[r2SCAN meta-GGA] amorphous InGaZnO4 of low density (5.24 g/cm³), In atom (bonded to 5 O; 2.78 Å from the defect) at interstitial H (charge -1; as a hydroxyl; nearest metals In at 2.6 Å, In at 2.6 Å, Ga at 2.7 Å, Ga at 2.8 Å and In at 2.8 Å) (remark: not checked against measurements; a learned potential made the glass; metals trap two of the electrons, and in HSE06 such forms are almost never as stable as charge +1; without the cell's charged background, about 0.2 eV higher per unit of positive charge; with the core hole its sign may differ): ΔEB(In 1s, initial state) with respect to the pristine-film In average = 0.26 eV, ΔEB(In 1s, initial state) with respect to the same site in the defect-free cell = -0.11 eV
[ωB97M-V//ωB97X-D3(BJ)] EI fragmentation InCl₂(NH₂) + e⁻ → [NH₂]⁺ + InCl₂ + 2e⁻ (gas phase) (remark: not checked against measurements): minimum energy thermochemically required for the reaction at 0 K = 14.05 eV
[HSE06 hybrid DFT] polar orthorhombic (Pca21) Hf₀.₅Zr₀.₅O₂ with Ce on 9.38% of the cation sites, no applied stress, one SQS realization with cell contents Zr₁₅Hf₁₄Ce₃O₆₄ (remark: not checked against measurements): Hill-averaged bulk modulus = 210 GPa, modulus of rigidity (Hill average) = 105 GPa
[DFT-LDA] polar orthorhombic (Pca21) ZrO₂ with Ge on 6.25% of the cation sites, (001) film, -3% biaxial strain, Zr₃₀Ge₂O₆₄ SQS cell, single domain, axis 1 = long axis, axis 3 ∥ P (fluorite reference) (remark: not checked against measurements): elastic stiffness constant C11 = 455 GPa, elastic stiffness constant C22 = 386 GPa, elastic stiffness constant C33 = 429 GPa, elastic stiffness constant C23 = 161 GPa, elastic stiffness constant C13 = 151 GPa, elastic stiffness constant C12 = 218 GPa
[rev-vdW-DF2] Rh(111) surface reaction step RhCl₃(s) + AlH₂(s) → AlH₂Cl(s) + RhCl₂(s), with (s) denoting an adsorbed surface species (remark: this method puts whole depositions too far uphill; a bond is so stretched that an adsorbate may be little more than its pieces): reaction energy relative to isolated adsorbed species, without coadsorbate interactions = -0.92 eV
[HSE06 on r2SCAN geometries] amorphous InGaZnO_x (In/Ga/Zn molar ratio 1/3/2), O atom (bonded to 2 Ga and 1 Zn; to 1 Ga and 2 Zn without the defect; 2.62 Å from the defect) at an O vacancy holding one H (charge -1; as H on metal; the missing O was bonded to 1 In, 1 Ga and 1 Zn; nearest metals Zn at 1.5 Å, Ga at 1.6 Å, In at 2.4 Å, Ga at 3.1 Å and Zn at 3.3 Å) (remark: such values missed their lab check; a learned potential made the glass; the structure isn't a minimum in HSE06; metals trap two of the electrons, and in HSE06 such forms are almost never as stable as charge +1): ¹⁷O QCC (C_Q) = 5.81 MHz
[r2SCAN+rVV10] amorphous SiO2 with 4.1 Si-CH3 per nm², etch step (*O)3Si(CH3) + HF(g) + H2O(g) → (*O)2SiF(CH3) + *OH + H2O(g) (HF breaking the Si-O back bond, with H2O as the proton's relay), at the Si that starts bonded to O at 1.61, O at 1.64, O at 1.66 and C at 1.84 Å, whose 1.66 Å bond breaks, 1.45 nm² cell (remark: not checked against measurements; may include the release of crowding strain; one patch of a glass that a learned potential made; one site of one small amorphous model): E(separated products) − E(separated reactants) = -1.64 eV, relative energy of the adsorbed product state (separated reactants = 0) = -2.34 eV
[rev-vdW-DF2//r2SCAN+rVV10] clean Mo(110) surface, reaction Mo(PhEt)2 → C16H19Mo* + H* (by C-H scission; Mo(PhEt)2 = bis(ethylbenzene)molybdenum) at a full inhibitor layer of 3-hexyne (bound by hexyne → C6H9* + ½ H2; 3.3 per nm²), less one molecule per cell,, 1.54 nm² surface unit cell (remark: not checked against measurements; a structure isn't fully relaxed): ΔE‡ relative to the separated reactants = 0.11 eV, shift of the transition-state energy by the inhibitor, inhibited less uninhibited surface, each at its best site = 3.20 eV, reaction energy from the separated reactants to the adsorbed products = -1.01 eV